Computed values

[r2SCAN molecular dynamics] zinc-blende ZnS(110), with one H2S for each top Zn, a third of them split into SH and H, recoil ejection of Zn(SH) from the surface, Zn(SH) launched as a whole with 10.83 eV along the outward normal, its Zn having 3 bonds to surface S and lying 2.71 Å below the outermost atom, 1.22 nm² surface cell, T = 0 K, single trajectory: Δz of Zn(SH) at 275.52 fs = 6.52 Å